First-principles data

At the r2SCAN+rVV10 level, an As-on-N substitution (AsN) (3-fold site) in hexagonal ditungsten trinitride (1 of 24 replaced) shows a lattice constant a of 2.886 Å, a lattice constant c of 15.45 Å, a mean distance from the doped site to its 3 nearest neighbours of 2.248 Å and a change in volume per atom of 0.215 %.
According to r2SCAN, Nb5Ir4Rh (space group P4/mmm) has a lattice constant a of 2.860 Å and a lattice constant c of 19.30 Å.
According to r2SCAN, Cd substituting for Li in LiCu3TiTe4 (space group P-43m) (1 in 4) has a lattice constant a of 6.122 Å, a mean distance from the doped site to its 4 nearest neighbours of 2.789 Å and a change in volume per atom of 1.757 %.
At the r2SCAN level, RuNi3Al4 (space group Cmmm) shows a lattice constant a of 5.683 Å, a lattice constant b of 8.300 Å and a lattice constant c of 4.131 Å.
At the r2SCAN level, Zr4NbAu3 (space group P4/mmm) shows a lattice constant a of 3.312 Å and a lattice constant c of 14.55 Å.
According to r2SCAN, a Cd-on-Ag substitution (CdAg) in AgCuZnGeTe4 (space group I-4) (Cd doping level: 20%) has a lattice constant a of 6.163 Å, a lattice constant c of 12.29 Å, a mean distance from the doped site to its 4 nearest neighbours of 2.813 Å and a change in volume per atom of 1.107 %.
At the HSE06 level, LaZnF5 (space group C2/c) shows a lattice constant a of 9.339 Å, a lattice constant b of 6.806 Å and a lattice constant c of 7.986 Å.
According to r2SCAN, a Ti-on-Sc substitution (TiSc) (next to 6 C) in ScAl2CNO (space group R-3m) (1 of 6 replaced) has a lattice constant a of 3.200 Å, a lattice constant c of 44.69 Å, a mean distance from the doped site to its 6 nearest neighbours of 2.305 Å and a change in volume per atom of -0.976 %.
According to r2SCAN, a Hf-on-vanadium substitution (Hf_{V}) in high-pressure delta-divanadium pentoxide (Hf doping level: 12.5%) has a lattice constant a of 12.17 Å, a lattice constant b of 4.675 Å, a lattice constant c of 5.414 Å, a mean distance from the doped site to its 3 nearest neighbours of 2.010 Å and a change in volume per atom of 4.916 %.
According to r2SCAN, a Ti-on-Mn substitution (TiMn) in MnNiF6 (space group R-3) (1 of 4 replaced) has a lattice constant a of 4.945 Å, a lattice constant c of 13.22 Å, a mean distance from the doped site to its 6 nearest neighbours of 1.867 Å and a change in volume per atom of 2.233 %.
At the HSE06 level, a Te-on-I substitution (TeI) (3-fold site) in Cs2Li3I5 (space group C2/m) (Te doping level: 6.67%) shows a lattice constant a of 16.80 Å, a lattice constant b of 4.807 Å, a lattice constant c of 10.89 Å, a mean distance from the doped site to its 3 nearest neighbours of 2.883 Å and a change in volume per atom of 0.583 %.
At the r2SCAN level, a Sb-on-Sn substitution (SbSn) in Sn2Ge5Si5 (space group P-4m2) (1 of 4 replaced) shows a lattice constant a of 4.049 Å, a lattice constant c of 17.20 Å, a mean distance from the doped site to its 4 nearest neighbours of 2.598 Å and a change in volume per atom of 0.109 %.
According to r2SCAN, Sn4Ge5Si7 (space group Cm) has a lattice constant a of 27.82 Å, a lattice constant b of 4.081 Å and a lattice constant c of 7.090 Å.
At the r2SCAN level, a Co-on-Mn substitution (CoMn) in L12 Mn3Ge (1 of 24 replaced) shows a lattice constant a of 3.768 Å, a mean distance from the doped site to its 12 nearest neighbours of 2.651 Å and a change in volume per atom of -0.895 %.
At the r2SCAN level, a Hg-on-In substitution (HgIn) (10-fold site) in BaRh2In9 (space group P6/mmm) (1 of 18 replaced) shows a lattice constant a of 8.885 Å, a lattice constant c of 4.295 Å, a mean distance from the doped site to its 10 nearest neighbours of 3.230 Å and a change in volume per atom of -0.359 %.
According to r2SCAN, In substituting for Ga in MnGa2SbO8 (space group Cmmm) (1 in 4) has a lattice constant a of 6.383 Å, a lattice constant b of 6.574 Å, a lattice constant c of 6.051 Å, a mean distance from the doped site to its 6 nearest neighbours of 2.102 Å and a change in volume per atom of 3.799 %.
According to r2SCAN, Rb2Si2Se5 (space group C2/c) has a lattice constant a of 16.07 Å, a lattice constant b of 16.06 Å and a lattice constant c of 9.442 Å.
At the r2SCAN+rVV10 level, an Al-on-Sn substitution (AlSn) in SnSbAs2 (space group R3m) (1 of 7 replaced) shows a lattice constant a of 3.948 Å, a lattice constant c of 23.25 Å, a mean distance from the doped site to its 3 nearest neighbours of 2.426 Å and a change in volume per atom of 1.728 %.
At the r2SCAN level, a Hg-on-Au substitution (HgAu) in L10 AuCu (space group P4/mmm) (1 of 16 replaced) shows a lattice constant a of 2.913 Å, a lattice constant c of 3.453 Å, a mean distance from the doped site to its 12 nearest neighbours of 2.792 Å and a change in volume per atom of 0.688 %.
According to PBEsol, NaCdP (space group F-43m) has a lattice constant a of 6.329 Å, a density of 4.360 g/cm³, a mean distance to the nearest neighbour of 2.740 Å and a mean distance from P to its 8 nearest neighbours of 2.740 Å.
At the r2SCAN level, a Tl-on-In substitution (TlIn) in chalcopyrite copper indium selenide (1 of 8 replaced) shows a lattice constant a of 5.819 Å, a lattice constant c of 11.69 Å, a mean distance from the doped site to its 4 nearest neighbours of 2.707 Å and a change in volume per atom of 0.651 %.
According to r2SCAN, a Ga-on-Ge substitution (Ga_{Ge}) (site 2 of 4) in Ta5V5Ge6 (space group Amm2) (1 of 12 replaced) has a lattice constant a of 4.999 Å, a lattice constant b of 12.87 Å, a lattice constant c of 7.502 Å, a mean distance from the doped site to its 11 nearest neighbours of 2.681 Å and a change in volume per atom of 0.089 %.
At the r2SCAN level, VMo6 (space group R-3m) shows a lattice constant a of 4.421 Å, a lattice constant c of 18.95 Å, a density of 9.731 g/cm³, a mean distance to the nearest neighbour of 2.684 Å and a shortest distance between two atoms of 2.673 Å.
At the r2SCAN+D3(BJ) level, Hg substituting for In (4-fold site) in In3AlSe6 (space group Cm) (1 in 12) shows a lattice constant a of 6.882 Å, a lattice constant b of 3.913 Å, a lattice constant c of 19.35 Å, a mean distance from the doped site to its 4 nearest neighbours of 2.700 Å and a change in volume per atom of -0.073 %.
At the r2SCAN level, an Au-on-Ag substitution (AuAg) in LaAgO (space group P4/nmm) (1 of 8 replaced) shows a lattice constant a of 4.046 Å, a lattice constant c of 7.783 Å, a mean distance from the doped site to its 5 nearest neighbours of 3.111 Å and a change in volume per atom of -0.656 %.
According to r2SCAN, a Ta-on-Nb substitution (Ta_{Nb}) in Nb2VAu (space group P4/mmm) (Ta doping level: 6.25%) has a lattice constant a of 3.238 Å, a lattice constant c of 6.376 Å, a mean distance from the doped site to its 14 nearest neighbours of 2.970 Å and a change in volume per atom of -0.024 %.
According to r2SCAN, La2Au3CuAl4 (space group P-4m2) has a lattice constant a of 4.419 Å, a lattice constant c of 10.41 Å, a density of 8.495 g/cm³, a mean distance to the nearest neighbour of 2.727 Å and a mean distance from Cu to its 4 nearest neighbours of 2.552 Å.
According to r2SCAN, CuGaSi2O6 (space group R3) has a lattice constant a of 4.748 Å and a lattice constant c of 13.63 Å.
At the HSE06 level, an Au-on-Si substitution (AuSi) (6-fold site) in benitoite-type BaSi4O9 (1 of 8 replaced) shows a lattice constant a of 6.635 Å, a lattice constant c of 9.663 Å, a mean distance from the doped site to its 6 nearest neighbours of 2.055 Å and a change in volume per atom of 6.689 %.
At the r2SCAN level, Zr6RuBi2 (space group P31m) shows a lattice constant a of 7.985 Å and a lattice constant c of 3.679 Å.
According to r2SCAN, Cu3Ga (space group Pm-3m) has a lattice constant a of 3.648 Å, a density of 8.905 g/cm³, a mean distance to the nearest neighbour of 2.580 Å and a mean distance from Cu to its 12 nearest neighbours of 2.580 Å.
According to r2SCAN, Y5Fe2 (space group C2/c) has a lattice constant a of 15.89 Å, a lattice constant b of 6.300 Å, a lattice constant c of 7.021 Å, a density of 5.295 g/cm³, a mean distance to the nearest neighbour of 2.690 Å and a β of the conventional cell of 96.86 °.